| Compound | System | Functional | Remark | ¹¹⁵In NMR quadrupolar coupling parameter C_Q [MHz] |
|---|---|---|---|---|
| InGaZnO<sub>4</sub> in a low-density amorphous state at 5.24 g/cm³ | In atom (bonded to 5 O; 3.96 Å from the defect) at interstitial H (charge +1; as a hydroxyl; nearest metals Zn at 2.4 Å, Zn at 2.4 Å, In at 2.7 Å, In at 2.7 Å and In at 2.7 Å) | LAK on r2SCAN geometries | such values missed their lab check, which had only other elements; a learned potential made the glass | 265 |